rev-vdW-DF2 predicts that NH₂N on Ru(101̄5) has a q_ads (Bader) of -0.62 e, a work function change upon adsorption at one adsorbate per 1.35 nm² of -0.35 eV and a wavenumber of the stiffest harmonic adsorbate mode of 3362 cm⁻¹.